Calculated properties

* MgCdTe2 (space group Pmc21), (110) surface, 15.8 Å film: r2SCAN+D4 ionization energy 5.8 eV
* monoclinic SnH2F2 (space group P21), two-dimensional crystal, 1L: r2SCAN-L ionization energy 6.2 eV